First-principles data

IrPt6Zn (space group C2/m) / r2SCAN / plasma energy 3.72 eV / rms electron group velocity at EF 2.55 ×10⁵ m/s / ρλ 10.4 ×10⁻¹⁶ Ω m² / lowest plasma frequency ωp 3.59 eV / maximum plasma frequency 3.85 eV / ρλ product along the best axis 9.47 ×10⁻¹⁶ Ω m²